Computed values

At the HISS level, Ni2AuAgSn4 [C2/m] shows an average DOS within approximately ±0.4 eV of the Fermi level of 0.316 states/eV per atom. At the MS1 level, Ta3Al2C [P4132] shows a formation energy per atom of -0.43 eV per atom. According to HSE06, a neutral Pb interstitial in Pb6SSe3Te2 [C2/m] (36-atom cell) has a largest host-atom relaxation distance of 1.359 Å. According to vdW-DF3-opt2, the tetragonal Ca₄Ir(001) surface [I4₁/amd, #141] (4.0 Å film) has a computed E_g of 0.00 eV. According to r2SCAN-L, the Cl_O defect (next to 2 Cu) in orthorhombic Ca₂CuO₃ [Immm, #71] (1 in 15) (remark: doubtful: it includes the strain energy of another functional's geometry) has a ΔE_sub of 3.09 eV. At the r2SCAN+D3(BJ)-ATM level, the Hf_Al× defect in cubic HfAuAl [F4̄3m, #216] (48-atom cell, from the pure elements) shows a formation energy E_f of 3.02 eV. At the LDA level, the V_N× defect (site 1 of 3) in monoclinic PbN₃Cl [P2₁/m, #11] (40-atom cell) shows a computed widest gap in the density of states around E_F of 2.352 eV and a computed electronic gap between occupied and empty levels of 0.053 eV. At the PBEsol level, W2ReMoSn2 [Cmcm] shows a bulk modulus B of 169 GPa.